Ba4SrAu2O8 (I4/mmm), electrons by r2SCAN + SOC → thermopower at room temperature for a doping level of 1e+18 cm⁻³ -481 μV/K, thermopower at room temperature for a doping level of 1e+19 cm⁻³ -286 μV/K, thermopower at room temperature for a doping level of 1e+20 cm⁻³ -117 μV/K, thermopower at room temperature for a doping level of 1e+21 cm⁻³ -37 μV/K
BaZn(SeO4)2 (R-3), electrons by r2SCAN + SOC → thermopower at room temperature for a doping level of 1e+18 cm⁻³ -405 μV/K, thermopower at room temperature for a doping level of 1e+19 cm⁻³ -215 μV/K, thermopower at room temperature for a doping level of 1e+20 cm⁻³ -70 μV/K
cubic CaTa$_{2}$O$_{6}$, electron carriers by r2SCAN + SOC → thermopower at room temperature for a doping level of 1e+18 cm⁻³ -503 μV/K, thermopower at room temperature for a doping level of 1e+19 cm⁻³ -308 μV/K, thermopower at room temperature for a doping level of 1e+20 cm⁻³ -141 μV/K, thermopower at room temperature for a doping level of 1e+21 cm⁻³ -49 μV/K
In$_{3}$HfF$_{7}$ (Cm, No. 8), electron carriers by HSE06 + SOC → thermopower at room temperature for a doping level of 1e+18 cm⁻³ -526 μV/K, thermopower at room temperature for a doping level of 1e+19 cm⁻³ -329 μV/K, thermopower at room temperature for a doping level of 1e+20 cm⁻³ -141 μV/K, thermopower at room temperature for a doping level of 1e+21 cm⁻³ -32 μV/K
L21 Ru$_{2}$NbAl, electron carriers by r2SCAN + SOC (remark: The undoped crystal's own electrons and holes change the coefficient by 10 μV/K or more up to 10²⁰ per cm³ at 300 K, up to 10²⁰ at 600 K and up to 10²⁰ at 900 K, and the second set's often at heavier doping and lower temperature too. Those values, of which some even have their sign reversed, hang on the overlap, and on giving electrons and holes the same relaxation time. HSE06 gives these bands a gap of 0.19 eV) → thermopower at room temperature for a doping level of 1e+18 cm⁻³ -1 μV/K, thermopower at room temperature for a doping level of 1e+19 cm⁻³ -3 μV/K, thermopower at room temperature for a doping level of 1e+20 cm⁻³ -20 μV/K, thermopower at room temperature for a doping level of 1e+21 cm⁻³ -23 μV/K
YSbSe$_{3}$ (P2$_{1}$/m, No. 11), electron carriers by HSE06 + SOC → thermopower at room temperature for a doping level of 1e+18 cm⁻³ -480 μV/K, thermopower at room temperature for a doping level of 1e+19 cm⁻³ -284 μV/K, thermopower at room temperature for a doping level of 1e+20 cm⁻³ -104 μV/K, thermopower at room temperature for a doping level of 1e+21 cm⁻³ -21 μV/K
PdP$_{2}$O$_{6}$ (C2/c, No. 15), free holes by HSE06 + SOC (remark: The holes are so heavy that they may hop rather than move in bands, which the calculation assumes) → thermopower at room temperature for a doping level of 1e+18 cm⁻³ 805 μV/K, thermopower at room temperature for a doping level of 1e+19 cm⁻³ 606 μV/K, thermopower at room temperature for a doping level of 1e+20 cm⁻³ 408 μV/K, thermopower at room temperature for a doping level of 1e+21 cm⁻³ 207 μV/K
C$_{5}$H$_{7}$O$_{2}$Tl (Iba2, No. 45), free holes by r2SCAN + SOC (remark: The holes are so heavy that they may hop rather than move in bands, which the calculation assumes) → thermopower at room temperature for a doping level of 1e+18 cm⁻³ 766 μV/K, thermopower at room temperature for a doping level of 1e+19 cm⁻³ 568 μV/K, thermopower at room temperature for a doping level of 1e+20 cm⁻³ 369 μV/K, thermopower at room temperature for a doping level of 1e+21 cm⁻³ 172 μV/K
SiS2-type BeCl$_{2}$, free holes by HSE06 + SOC → thermopower at room temperature for a doping level of 1e+18 cm⁻³ 709 μV/K, thermopower at room temperature for a doping level of 1e+19 cm⁻³ 510 μV/K, thermopower at room temperature for a doping level of 1e+20 cm⁻³ 314 μV/K, thermopower at room temperature for a doping level of 1e+21 cm⁻³ 127 μV/K
Pb$_{4}$ZrTi$_{3}$O$_{12}$ (I4mm, No. 107), electron carriers by HSE06 + SOC → thermopower at room temperature for a doping level of 1e+18 cm⁻³ -582 μV/K, thermopower at room temperature for a doping level of 1e+19 cm⁻³ -390 μV/K, thermopower at room temperature for a doping level of 1e+20 cm⁻³ -216 μV/K, thermopower at room temperature for a doping level of 1e+21 cm⁻³ -54 μV/K
InAlSe$_{2}$ (I4/mcm, No. 140), free holes by r2SCAN + SOC (remark: The undoped crystal's own electrons and holes change the coefficient by 10 μV/K or more up to 10²¹ per cm³ at 300 K, up to 10²¹ at 600 K and up to 10²¹ at 900 K, and the second set's often at heavier doping and lower temperature too. Those values, of which some even have their sign reversed, hang on the overlap, and on giving electrons and holes the same relaxation time. r2SCAN can close a real gap. HSE06 gives these bands no gap) → thermopower at room temperature for a doping level of 1e+18 cm⁻³ -1 μV/K, thermopower at room temperature for a doping level of 1e+19 cm⁻³ 0 μV/K, thermopower at room temperature for a doping level of 1e+20 cm⁻³ 3 μV/K, thermopower at room temperature for a doping level of 1e+21 cm⁻³ 32 μV/K
KLa$_{2}$NbO$_{6}$ (C2/m, No. 12), electron carriers by HSE06 + SOC → thermopower at room temperature for a doping level of 1e+18 cm⁻³ -627 μV/K, thermopower at room temperature for a doping level of 1e+19 cm⁻³ -429 μV/K, thermopower at room temperature for a doping level of 1e+20 cm⁻³ -233 μV/K, thermopower at room temperature for a doping level of 1e+21 cm⁻³ -64 μV/K
Si$_{2}$Se (Cmcm, No. 63), free holes by HSE06 + SOC → thermopower at room temperature for a doping level of 1e+18 cm⁻³ 408 μV/K, thermopower at room temperature for a doping level of 1e+19 cm⁻³ 217 μV/K, thermopower at room temperature for a doping level of 1e+20 cm⁻³ 70 μV/K
Mg$_{3}$CdSe$_{4}$ (P-43m, No. 215), electron carriers by r2SCAN + SOC → thermopower at room temperature for a doping level of 1e+18 cm⁻³ -287 μV/K, thermopower at room temperature for a doping level of 1e+19 cm⁻³ -116 μV/K, thermopower at room temperature for a doping level of 1e+20 cm⁻³ -30 μV/K
YBiV$_{2}$O$_{8}$ (I-4m2, No. 119), electron carriers by r2SCAN + SOC → thermopower at room temperature for a doping level of 1e+18 cm⁻³ -693 μV/K, thermopower at room temperature for a doping level of 1e+19 cm⁻³ -495 μV/K, thermopower at room temperature for a doping level of 1e+20 cm⁻³ -298 μV/K, thermopower at room temperature for a doping level of 1e+21 cm⁻³ -117 μV/K
MgCd$_{2}$O$_{3}$ (Cmc2$_{1}$, No. 36), free holes by r2SCAN + SOC (remark: The undoped crystal's own electrons and holes change the coefficient by 10 μV/K or more up to 10¹⁸ per cm³ at 900 K, and the second set's often at heavier doping and lower temperature too. Those values hang on the gap, and on giving electrons and holes the same relaxation time. r2SCAN usually makes a gap too narrow. HSE06 gives these bands a gap of 2.27 eV) → thermopower at room temperature for a doping level of 1e+18 cm⁻³ 668 μV/K, thermopower at room temperature for a doping level of 1e+19 cm⁻³ 471 μV/K, thermopower at room temperature for a doping level of 1e+20 cm⁻³ 282 μV/K, thermopower at room temperature for a doping level of 1e+21 cm⁻³ 128 μV/K